Calculated properties

formula  space group  system  functional  remark  result
Nb2Cr3Mo  R-3m  -  RPA@r2SCAN  -  enthalpy of formation -0.01 eV/atom
Ir6NiRu  Cmmm  -  N12  doubtful: it includes the strain energy of another functional's geometry  alloy formation enthalpy from the I4/mmm parent compounds Ir3Ni and Ir3Ru 11.90 meV atom⁻¹
ScHfCuGa  F-43m  neutral vacancy on the hafnium sublattice, 32-atom cell, from the pure elements  r2SCAN+D3(BJ)-ATM  doubtful: it includes the strain energy of another functional's geometry  energy of formation 1.66 eV
Mg3Cd4Se2Te5  P1  gallium on the cadmium site (site 1 of 4), 1 in 8  DFT-HSE06  -  calculated widest band gap in the vicinity of the Fermi level 1.572 eV; calculated energy of the lowest unoccupied state relative to the highest occupied state 0.000 eV